Calculated properties

With LDA, we obtain for polar orthorhombic (Pca21) ZrO₂ with N on 3.12% of the anion sites and Cl on 3.12% of the anion sites (fully relaxed (zero stress), Zr₃₂O₆₀N₂Cl₂ supercell, single ferroelectric domain, Voigt axes 1 ∥ long lattice vector and 3 ∥ P counted from fluorite) (remark: not checked against measurements) an elastic stiffness constant C11 of 391 GPa, an elastic stiffness constant C22 of 371 GPa, an elastic stiffness constant C33 of 360 GPa, an elastic stiffness constant C23 of 129 GPa, an elastic stiffness constant C13 of 120 GPa and an elastic stiffness constant C12 of 161 GPa. Calculations on an O atom (bonded to 1 In and 4 Zn; to 4 Zn without the defect; 2.58 Å from the defect) at interstitial H (charge -1; as H on metal; nearest metals Zn at 1.5 Å, Zn at 1.8 Å, Zn at 2.1 Å, Zn at 2.7 Å and Zn at 3.1 Å) in amorphous oxide of In and Zn in the atomic ratio 1:3 with r2SCAN (remark: such values missed their lab check; a learned potential made the glass; usually not the lowest form at this charge) yield a C_Q (e²qQ/h) of ¹⁷O of 2.63 MHz and an asymmetry parameter of the nuclear quadrupole interaction of 0.51. Calculations on the prereaction complex for gas-phase formation of Ti(CH₃O)₄ and HBr from Ti(CH₃O)₃Br and CH₃OH by protonolysis (calculated as a singlet) with r2SCAN-D4//ωB97X-D3(BJ) (remark: not checked against measurements) yield an enthalpy minus the summed enthalpies of the isolated reactants, all at 298 K of -44.9 kJ mol⁻¹. Calculations on the recoil ejection of AlF from the surface of fluorinated α-Al2O3(0001), with 15.3 bridging F per nm², then modified (O replaced by 2 F: 2.2 per nm²) (kick along the outward normal to the group AlF as a whole, which has 4 Al-F bonds to the surface and whose Al lies 1.34 Å below the highest atom, 1.37 nm² cell at 0 K, one trajectory after a recoil of 13.36 eV, the departing fragment being the kicked atoms with any ligands that hung on them, less any that have broken away) with r2SCAN molecular dynamics yield a normal kinetic energy of the departing fragment at 77.43 fs of 1.82 eV, a normal kinetic energy of the departing fragment at 97.37 fs of 1.33 eV and a normal kinetic energy of the departing fragment at 118.1 fs of 1.16 eV. With PBEsol on r2SCAN geometries, we obtain for one impact of a neutral 25 eV Ar atom on bare a-InGaZnO₄ surface (at normal incidence, lateral offsets 1.57 Å from Ga (1.9 Å down from the top) and 1.76 Å from O (2.2 Å down from the top), surface at 0 K) (remark: not checked against measurements; one trajectory, not a mean; a learned potential made the glass) a lasting energy change of the relaxed slab holding the Ar and whatever left it, at rest, relative to the untouched slab and the free projectile of 1.83 eV. With B3LYP-D4/C-PCM, we obtain for the transition state in the aqueous cleavage of the Al-N bond of Al(OH)2(H2O)-NH2 (a cluster model of AlN) by OH⁻ (3 further explicit waters, etchant at 1 mol/L, hydrolysis; at this point: Al-N breaks) an interatomic distance r(Al-N) for the bond to the departing group of 2.796 angstrom and a modulus of the imaginary frequency ωi of 91 cm⁻¹. With r2SCAN, we obtain for an O atom (bonded to 3 In and 1 Ga; 2.82 Å from the defect) at an O vacancy holding one H (charge -1; as H on metal; the missing O was bonded to 2 In and 1 Ga; nearest metals In at 1.9 Å, In at 2.0 Å, Ga at 2.8 Å, In at 3.4 Å and In at 3.4 Å) in amorphous oxide of In and Ga in the atomic ratio 2:1 (remark: such values missed their lab check; a learned potential made the glass; it may ionize in a larger cell; metals trap two of the electrons, and in HSE06 such forms are almost never as stable as charge +1; includes a lasting rearrangement of the glass) a C_Q (e²qQ/h) of ¹⁷O of 2.82 MHz and an asymmetry parameter of the nuclear quadrupole interaction of 0.14. With LAK on r2SCAN geometries, we obtain for an In atom (bonded to 4 O and 1 H; to 5 O without the defect; 1.94 Å from the defect) at an O vacancy holding one H (charge +1; as H on metal; the missing O was bonded to 3 In; nearest metals In at 1.9 Å, In at 2.0 Å, In at 2.1 Å, Zn at 3.5 Å and In at 3.5 Å) in amorphous In-Zn oxide (In:Zn = 5:1) (remark: such values missed their lab check, which had only other elements; a learned potential made the glass) a ¹¹⁵In quadrupolar coupling constant C_Q of -169 MHz. Calculations on Al₃Sc (scandium trialuminide) (Pm-3m) (L12 phase, under P = 8 GPa, tensile loading along [100], remaining stress components relaxed, stress and strain referred to the hydrostatically compressed state) with r2SCAN yield a transverse strain along [010] at 1% tensile strain of -0.2 %, a transverse strain along [010] at 2.5% tensile strain of -0.4 %, a transverse strain along [010] at 5% tensile strain of -0.8 %, a transverse strain along [010] at 7.5% tensile strain of -1.2 %, a transverse strain along [010] at 10% tensile strain of -1.6 % and a transverse strain along [010] at 12.5% tensile strain of -2.0 %. Calculations on C substituting for O in ferroelectric orthorhombic hafnium oxide (O site, CN = 4 (Hf), d_avg = 2.18 Å, M = 1 μB (q = +3), 0 μB (q = +2)) with HISS (remark: it has rearranged away from the named sites; this method missed its lab check) yield an E(3+/2+) - E_VBM of 3.56 eV and an E_CBM - E(3+/2+) of 3.41 eV. With DD-RSH-CAM, we obtain for C substituting for Al in AlGa₃P₄ (P-43m) (ordered phase of the alloy) (remark: a further charge may be stable; this method missed its lab check) a maximum stable charge state of 1 e and a minimum stable charge state of -1 e. With r2SCAN, we obtain for an O atom (bonded to 3 Ga; 3.63 Å from the defect) at an O vacancy (charge 0; the missing O was bonded to 3 Ga; nearest metals Ga at 1.4 Å, Ga at 1.6 Å, Ga at 2.3 Å, Ga at 3.1 Å and Ga at 3.6 Å) in am-Ga₂O₃ (remark: such values missed their lab check; a learned potential made the glass) a C_Q (e²qQ/h) of ¹⁷O of 4.69 MHz and an asymmetry parameter of the nuclear quadrupole interaction of 0.60.